First-principles data

compound, space group, system, functional, remark, result
h-BN, P63/mmc, "carbon–vacancy defect pair (C_B–V_B), at the measured lattice, charge -1, spin 1/2, about Cs symmetry, nucleus: N with 2 B at 1.38 to 1.40 Å, 2.52 Å from the atom with the most spin", r2SCAN on HSE06 geometries, -, quadrupole coupling eQVzz/h of ¹⁴N -0.83 MHz; net spin on the atom (in its Voronoi cell) 0.427 electrons
sinoite (Si2N2O), -, "aluminum–aluminum defect pair (Al_Si–Al_Si), charge +1, spin 3/2, about C1 symmetry, nucleus: N with 2 Si at 1.77 Å and 1 Al at 1.90 Å, 2.88 Å from the atom with the most spin", r2SCAN on HSE06 geometries, -, quadrupole coupling eQVzz/h of ¹⁴N 3.53 MHz; net spin on the atom (in its Voronoi cell) 0.640 electrons
α-Ge, -, "carbon–nitrogen defect pair (C_Ge–N_Ge), at the measured lattice, charge -2, spin 1/2, about C1 symmetry, nucleus: N with 1 C at 1.24 Å and 1 Ge at 1.86 Å, part of the defect, 4.2 Å from the atom with the most spin", HSE06 hybrid DFT, "probably depends on the cell's size; the sign means little, as η is near 1", quadrupole coupling eQVzz/h of ¹⁴N -3.52 MHz; field-gradient asymmetry η 0.94
beta-Ga2O3, -, "nitrogen–sulfur defect pair (N_O–S_O), charge 0, spin 1/2, on the O site with 3 Ga at a mean 1.91 Å and the O site with 3 Ga at a mean 1.87 Å, about C1 symmetry, nucleus: N with 3 Ga at 1.86 to 1.94 Å, part of the defect and with the most spin", r2SCAN on HSE06 geometries, this charge is never the stable one, quadrupole coupling eQVzz/h of ¹⁴N 3.91 MHz; net spin on the atom (in its Voronoi cell) 0.849 electrons